r2SCAN on HSE06 geometries run on zinc-blende gallium arsenide, Ga_{As}-Te_{As}, charge 0, spin 1/2, about Cs symmetry, nucleus: As with 4 Ga at 2.46 to 2.47 Å, 3.99 Å from the atom with the most spin (remark: the isotropic part lacks core polarization; in a test radical the isotropic part was over 25% off the all-electron value) finished: isotropic ⁷⁵As hyperfine coupling a = 61.3 MHz, axial ⁷⁵As hyperfine coupling b (A∥ = a + 2b) = 23.5 MHz